Computed values

According to r2SCAN meta-GGA, the point defect Sb$_{Se}$ (site 6 of 7) in a sheet of Pt$_4$Se$_7$Te (Sb doping level: 14.3%) has a computed ε(lowest unoccupied) − ε(highest occupied) of 0.000 eV.
At the rev-vdW-DF2 level, rhombohedral Bi$_2$Se$_3$ (No. 166) (with -1% equibiaxial strain applied parallel to (0001)) shows a computed ε(lowest unoccupied) − ε(highest occupied) of 0.171 eV.
According to HSE06 hybrid DFT, trigonal Ge (No. 164) (with +1.5% equibiaxial strain applied parallel to (0001)) (remark: doubtful: the step to a band edge, which was taken from another method's bands, may not hold here) has a computed ε(lowest unoccupied) − ε(highest occupied) of 0.000 eV.
At the WC level, GeCSi10 (P1) shows a computed ε(lowest unoccupied) − ε(highest occupied) of 0.050 eV.
According to PBE+D3(BJ), the point defect v$_{W}$ (q = 0) (site 1 of 4) in monoclinic W$_4$Se$_7$Te (No. 8) (periodic cell with 24 atoms) has a computed ε(lowest unoccupied) − ε(highest occupied) of 0.000 eV.
At the HSE06 hybrid DFT level, Al substituting for Mo in WMoTe4 (P-6m2) (1 in 4) shows a computed ε(lowest unoccupied) − ε(highest occupied) of 0.000 eV and a maximum local spin moment of 0.295 μB.
At the DFT-LDA level, the point defect N$_{C}$ (site 1 of 2) in graphite (C) (No. 194) (N doping level: 3.57%) shows a computed ε(lowest unoccupied) − ε(highest occupied) of 0.000 eV.
According to DFT (PBEsol), the point defect As$_{i}$ (q = 0) in marcasite-type RuAs$_2$ (periodic cell with 24 atoms) (remark: doubtful) has a computed ε(lowest unoccupied) − ε(highest occupied) of 0.000 eV.
At the DFT (PBEsol) level, the point defect Sn$_{In}$ in orthorhombic In$_2$AlGaAs$_3$Sb (No. 25) (1/8 substitution) shows a computed ε(lowest unoccupied) − ε(highest occupied) of 0.000 eV.
According to DFT-LDA, the point defect P$_{Se}$ (site 3 of 3) in a sheet of Sb$_4$Se$_3$Te$_3$ (1/6 substitution) has a computed ε(lowest unoccupied) − ε(highest occupied) of 0.000 eV.
At the DFT (PBEsol) level, the point defect v$_{As}$ (q = 0) (site 2 of 5) in trigonal Ga$_2$Al$_4$PAs$_5$ (No. 156) (periodic cell with 36 atoms) shows a computed ε(lowest unoccupied) − ε(highest occupied) of 0.000 eV.
According to HSE06@PBE, the point defect B$_{i}$ (q = 0) in hexagonal BN (No. 187) (periodic cell with 48 atoms) has a computed ε(lowest unoccupied) − ε(highest occupied) of 1.792 eV, a total spin magnetic moment of the cell of 1 μB and a maximum local spin moment of 0.112 μB.
According to DFT-LDA, the point defect S$_{Cl}$ in orthorhombic indium chloride InCl (No. 63) (1/12 substitution) has a computed ε(lowest unoccupied) − ε(highest occupied) of 0.000 eV.
According to PBE0, a Bi-for-Se substitution (Bi(Se)) in Mg4SSeTe2 (Pm) (1 in 4) has a computed ε(lowest unoccupied) − ε(highest occupied) of 0.000 eV.
At the PBE+D3(BJ) level, hexagonal tin germanide SnGe$_2$ (No. 187) shows a computed ε(lowest unoccupied) − ε(highest occupied) of 0.063 eV.
At the DFT (PBE) level, a neutral As vacancy in Al3PAs2 (I-4m2) (54-atom cell) (remark: doubtful: the moment doesn't fit the electron count, so bands are partly filled on this k-mesh) shows a computed ε(lowest unoccupied) − ε(highest occupied) of 0.000 eV.
According to DFT (PBEsol), a neutral Al-on-As antisite in Al2AsP (P-4m2) (32-atom cell) (remark: doubtful: the moment doesn't fit the electron count, so bands are partly filled on this k-mesh) has a computed ε(lowest unoccupied) − ε(highest occupied) of 0.000 eV.
According to HSE06 hybrid DFT, Sn2Ge3Si3 (P3m1) (remark: doubtful: the step to a band edge, which was taken from another method's bands, may not hold here) has a computed ε(lowest unoccupied) − ε(highest occupied) of 0.000 eV.
At the DFT (PBE) level, the point defect v$_{N}$ (q = 0) (site 3 of 4) in α-Si$_3$N$_4$ (periodic cell with 28 atoms) shows a computed ε(lowest unoccupied) − ε(highest occupied) of 0.000 eV.
At the DFT-LDA level, the point defect v$_{Sb}$ (q = 0) (next to 4 Se and 2 Te) in triclinic BiSbSeTe$_2$ (No. 1) (periodic cell with 30 atoms) shows a computed ε(lowest unoccupied) − ε(highest occupied) of 0.000 eV.
According to DFT (PBEsol), the point defect v$_{Si}$ (q = 0) (next to 1 Ge and 3 Si) in trigonal GeSi$_2$ (No. 156) (periodic cell with 24 atoms) has a computed ε(lowest unoccupied) − ε(highest occupied) of 0.000 eV.
At the PBE+D3 level, the point defect Pb$_{In}$ (next to 3 As and 1 P) in CuPt-ordered In$_2$PAs (1/14 substitution) shows a computed ε(lowest unoccupied) − ε(highest occupied) of 0.000 eV.
At the DFT (PBE) level, the point defect In$_{Sb}$ (q = 0) in orthorhombic InGaPSb (No. 17) (periodic cell with 32 atoms) shows a computed ε(lowest unoccupied) − ε(highest occupied) of 0.000 eV.
At the DFT (PBE) level, the point defect As$_{Si}$ (4-fold site) in trigonal PbGeCSi (No. 156) (25% As-doped, under -2.4% (0001) epitaxial strain) shows a computed ε(lowest unoccupied) − ε(highest occupied) of 0.000 eV.
At the r2SCAN0 level, the point defect H$_{i}$ (q = 0) in monoclinic Al$_5$BP$_6$ (No. 8) (periodic cell with 36 atoms) shows a computed ε(lowest unoccupied) − ε(highest occupied) of 2.306 eV, a total spin magnetic moment of the cell of 1 μB and a maximum local spin moment of 0.360 μB.
At the DFT (PBEsol) level, the point defect Sn$_{Te}$ (q = 0) in rhombohedral lead tin telluride PbSnTe$_2$ (No. 166) (periodic cell with 28 atoms) shows a computed ε(lowest unoccupied) − ε(highest occupied) of 0.000 eV.
At the DFT (PBEsol) level, the point defect v$_{Ge}$ (q = 0) (site 1 of 5) in monoclinic SiGe (No. 8) (periodic cell with 30 atoms) shows a computed ε(lowest unoccupied) − ε(highest occupied) of 0.000 eV.
At the DFT (PBEsol) level, the point defect Bi$_{Te}$ (site 1 of 2) in monoclinic TeSe (No. 5) (Bi doping level: 8.33%) shows a computed ε(lowest unoccupied) − ε(highest occupied) of 0.000 eV.
At the DFT (PBEsol) level, the point defect Sr$_{Na}$ in sulfohalite (Na$_6$S$_2$O$_8$FCl) (1/12 substitution) shows a computed ε(lowest unoccupied) − ε(highest occupied) of 0.000 eV.
According to DFT (PBEsol), the point defect Cd$_{Hg}$ (q = 0) (site 1 of 4) in orthorhombic cadmium mercury telluride CdHg$_3$Te$_4$ (No. 25) (periodic cell with 32 atoms) has a computed ε(lowest unoccupied) − ε(highest occupied) of 0.000 eV.
According to r2SCAN0, a P-for-Se substitution (P(Se)) in In4TeSeS2 (P3m1) (under -1.5% of biaxial strain in the (0001) plane (on the ordered crystal's own axes), 1 in 4) has a computed ε(lowest unoccupied) − ε(highest occupied) of 0.000 eV.
According to LAK, the point defect C$_{N}$ (site 1 of 2) in β-Sn$_3$N$_4$ (No. 176) (C doping level: 12.5%) has a computed ε(lowest unoccupied) − ε(highest occupied) of 0.000 eV.